## La5SbTe4 (space group I4/mmm)
r2SCAN+rVV10 results
density: 6.49 g/cm³
energy above competing phases: 6 meV/atom
cohesive energy: 5.19 eV/atom
states at Fermi level: 0.62 per eV per atom

## AlB2-type TiB2 (space group P6/mmm), no spin
DFT (r2SCAN) results
density: 4.52 g/cm³
cohesive energy: 6.80 eV/atom
states at Fermi level: 0.124 per eV per atom
experimental value: TiB2 (P6/mmm): cohesive energy = 435 kcal/mol, or 6.29 eV per atom (298 K); TiB2 (hexagonal, hP3, P6/mmm): density = 4.5 g/cm³

## Hf$_5$NiSn$_3$ (space group P6$_3$/mcm)
DFT (LDA) results
density: 12.52 g/cm³
energy above competing phases: 20 meV/atom
states at Fermi level: 0.82 per eV per atom

## Ge4SeS3 (space group P-1)
r2SCAN+D4 results
density: 4.40 g/cm³
energy above competing phases: 21 meV/atom

## wurtzite-stannite copper cadmium germanium selenide
DFT (r2SCAN) results
density: 5.64 g/cm³
energy above competing phases: 6 meV/atom
cohesive energy: 3.27 eV/atom
experimental value: density = 5.686 g/cm³ (wurtz-stannite, 300 K, X-ray)

## Sc2Sn3 (space group P-1)
DFT (r2SCAN) results
density: 6.29 g/cm³
energy above competing phases: 78 meV/atom
cohesive energy: 4.02 eV/atom
states at Fermi level: 0.54 per eV per atom

## MgSc$_6$S$_8$ (space group P$\bar{1}$)
DFT (r2SCAN) results
density: 3.25 g/cm³
energy above competing phases: 27 meV/atom
cohesive energy: 5.39 eV/atom
states at Fermi level: 0.39 per eV per atom

## Fe$_4$CoAl$_2$ (space group R$\bar{3}$m)
DFT (r2SCAN) results
density: 6.66 g/cm³
energy above competing phases: 54 meV/atom
cohesive energy: 4.58 eV/atom
states at Fermi level: 0.53 per eV per atom

## In$_5$P$_3$Te$_3$ (space group P222$_1$)
r2SCAN+rVV10 results
density: 5.29 g/cm³
energy above competing phases: 16 meV/atom
cohesive energy: 3.21 eV/atom

## ScRh$_4$In$_3$ (space group Im$\bar{3}$m)
DFT (r2SCAN) results
density: 10.15 g/cm³
energy above competing phases: 3 meV/atom
cohesive energy: 4.85 eV/atom
states at Fermi level: 0.44 per eV per atom

## Al$_{15}$BC$_8$S$_8$ (space group C2)
r2SCANh results
density: 2.67 g/cm³
energy above competing phases: 36 meV/atom

## Ca$_3$Pd$_4$P$_4$ (space group Pmmm)
DFT (r2SCAN) results
density: 5.54 g/cm³
energy above competing phases: -4 meV/atom
cohesive energy: 4.35 eV/atom
states at Fermi level: 0.29 per eV per atom

## Cu3InO6 (space group R-3)
DFT (r2SCAN) results
density: 6.01 g/cm³
energy above competing phases: 238 meV/atom
cohesive energy: 3.81 eV/atom
states at Fermi level: 0.19 per eV per atom

## KAlMo2O8 (space group P-3m1)
r2SCAN+rVV10 results
density: 3.51 g/cm³
energy above competing phases: 7 meV/atom
cohesive energy: 5.74 eV/atom
experimental value: density = 3.4 g/cm³ (X-ray density)

## CaCu$_3$Al$_2$ (space group P6/mmm)
DFT (r2SCAN) results
density: 4.91 g/cm³
energy above competing phases: 24 meV/atom
cohesive energy: 3.78 eV/atom
states at Fermi level: 0.35 per eV per atom

## Ta$_3$Al (space group Pm$\bar{3}$n), spin polarization neglected
DFT (r2SCAN) results
density: 13.61 g/cm³
cohesive energy: 7.02 eV/atom
states at Fermi level: 1.346 per eV per atom

## YCuIn (space group P$\bar{6}$2m)
r2SCAN+rVV10 results
density: 7.17 g/cm³
energy above competing phases: -36 meV/atom
cohesive energy: 4.22 eV/atom
states at Fermi level: 0.37 per eV per atom

## cubic double perovskite lead scandium tantalate
DFT (r2SCAN) results
density: 9.09 g/cm³
cohesive energy: 6.04 eV/atom

## Na24Er7LuBr48 (space group P-1)
r2SCAN+rVV10 results
density: 4.21 g/cm³
energy above competing phases: 7 meV/atom

## MgTi$_3$Ni$_4$ (space group R$\bar{3}$m)
DFT (r2SCAN) results
density: 6.20 g/cm³
energy above competing phases: 45 meV/atom
cohesive energy: 4.62 eV/atom
states at Fermi level: 0.75 per eV per atom

## Sc$_3$Ti$_4$N$_8$ (space group C2/m)
DFT (r2SCAN) results
density: 4.52 g/cm³
energy above competing phases: 91 meV/atom
cohesive energy: 6.45 eV/atom
states at Fermi level: 0.12 per eV per atom

## La$_4$Au (space group I4/m)
DFT-PBEsol results
density: 8.10 g/cm³
energy above competing phases: 37 meV/atom
states at Fermi level: 1.28 per eV per atom

## pyrochlore Lu2V2O7 (space group Fd-3m)
DFT (r2SCAN) results
density: 7.72 g/cm³
energy above competing phases: 45 meV/atom
cohesive energy: 6.66 eV/atom

## Hg$_7$Cd$_8$PtSe$_8$S$_8$ (space group P1)
r2SCAN+rVV10 results
density: 6.64 g/cm³
energy above competing phases: 97 meV/atom
cohesive energy: 2.57 eV/atom

## GdTeI (space group Pmmn)
r2SCAN+rVV10 results
density: 5.86 g/cm³
energy above competing phases: 6 meV/atom
cohesive energy: 4.37 eV/atom

## Sr$_2$Bi$_2$O$_5$ (space group Pnma)
DFT (r2SCAN) results
density: 6.55 g/cm³
energy above competing phases: -26 meV/atom
cohesive energy: 4.61 eV/atom
experimental value: Sr2Bi2O5 (phase not stated): density = 6.628 g/cm³ (from XRD lattice parameters)

## Ag26ZnF27 (space group Fm-3m)
DFT (r2SCAN) results
density: 7.05 g/cm³
energy above competing phases: 28 meV/atom
cohesive energy: 3.03 eV/atom
states at Fermi level: 0.03 per eV per atom

## Mo$_{15}$N$_{16}$ (space group Cm)
DFT (r2SCAN) results
density: 8.71 g/cm³
cohesive energy: 5.70 eV/atom
states at Fermi level: 0.31 per eV per atom

## Ir$_{31}$Cu (space group Pm$\bar{3}$m), spin polarization neglected
DFT (r2SCAN) results
density: 22.10 g/cm³
cohesive energy: 7.01 eV/atom
states at Fermi level: 0.749 per eV per atom

## HfZn$_2$Sn (space group P4/mmm)
r2SCAN+rVV10 results
density: 10.12 g/cm³
energy above competing phases: 9 meV/atom
cohesive energy: 3.63 eV/atom
states at Fermi level: 0.30 per eV per atom

## Mg$_2$RhZn$_3$ (space group R$\bar{3}$m)
DFT (r2SCAN) results
density: 6.15 g/cm³
energy above competing phases: -69 meV/atom
cohesive energy: 2.61 eV/atom
states at Fermi level: 0.38 per eV per atom

## CuGa$_5$Se$_8$ (space group C2)
DFT (r2SCAN) results
density: 5.17 g/cm³
energy above competing phases: -5 meV/atom
cohesive energy: 3.41 eV/atom